First-principles data

dissociation of C3H5O3⁻ into H⁺ and C3H4O3²⁻ in water, ligand, in any protonation state: L-lactate | PBE0-D3(BJ)/SMD//B3LYP-D4 with no outer waters and a literature proton hydration energy (remark: the same calculation in ωB97M-V/SMD missed its lab check; the method's mean absolute error on like measurements is 3.8 log units) | pK_a at 25 °C: 29.0
N on O's site in amorphous In-Ga-Zn oxide (In:Ga:Zn = 1:1:2), mean over 3 sites with 2 In + 2 Zn around the replaced O | HSE06 (remark: a learned potential made the glass; not checked against measurements, and a related check on crystals missed; the RPA puts such levels lower in energy) | transition level (+1/-1) below Ec: 0.91 eV
reduced-density amorphous InGaZnO4 (ρ = 4.75 g cm⁻³), O atom (bonded to 1 Ga and 2 Zn; 3.85 Å from the defect) at an O vacancy (charge +2; the missing O was bonded to 2 In and 1 Ga; nearest metals Ga at 1.7 Å, In at 2.5 Å, In at 2.7 Å, Zn at 3.1 Å and In at 3.4 Å) | r2SCAN (remark: such values missed their lab check; a learned potential made the glass) | ¹⁷O QCC (C_Q): 4.35 MHz | quadrupolar asymmetry: 0.29
Ir_Ta substitutional defect in amorphous Ir45Ta55, avg. over sites | r2SCAN (remark: a learned potential made the glass) | Bader charge of Ir: -1.20 e | Bader volume of Ir: 18.6 Å3 | magnetic moment per Ir atom: 0.0 μ_B | nearest-neighbour distance from Ir: 2.62 Å
HfO2 (Pca2₁), (101) film, biaxial strain ε = 0%, uniform switching, oxygen passing through the cation planes via the Pbcm structure | r2SCAN+rVV10 | average displacement of the anions with respect to the cations: 0.688 Å | Z* of an anion averaged over its travel: -2.04 e
amorphous Si3N4, surface groups: 4.3 NH2/nm² + 4.3 NH/nm², chlorotrimethylsilane adsorbed, 1.16 nm² supercell | transition-state theory on ωB97M-V//r2SCAN+rVV10 (remark: not checked against measurements; one patch of a glass that a learned potential made; the slab has a lower form) | Arrhenius E_des for intact molecular desorption at 250 °C: 0.50 eV | log10 of the first-order rate constant for molecular desorption in s⁻¹ at 150 °C: 10.1 | log10 of the first-order rate constant for molecular desorption in s⁻¹ at 250 °C: 11.3 | log10 of the first-order rate constant for molecular desorption in s⁻¹ at 350 °C: 12.0 | log10 of the first-order rate constant for molecular desorption in s⁻¹ at 450 °C: 12.6
the reaction Ru(EtCp)(dmpd)* + O* → Ru(cyclo[C(CHCH3)CHCHCHCH])(dmpd)* + OH* on Ru(10-11), dmpd: 2,4-dimethylpentadienyl | harmonic transition-state theory on optB88-vdW//rev-vdW-DF2 (remark: the same calculation in rev-vdW-DF2 missed its lab check on barriers; close to its periodic image, so may depend on the cell's size) | log₁₀(k_−1/s⁻¹), reverse step, per site with θ = 1 for each reacting adsorbate, T = 300 °C: -19.6
gas-phase reaction Te(SiMe3)2 + NH3 → Te(SiMe3)(NH2) + SiHMe3 | PBE0-D3(BJ) | imaginary frequency of the transition state (absolute value): 1338 cm^-1 | breaking N-H bond length in the transition state: 1.217 Å | breaking Te-Si bond length in the transition state: 3.306 Å | forming Si-H bond length in the transition state: 1.978 Å | forming Te-N bond length in the transition state: 2.155 Å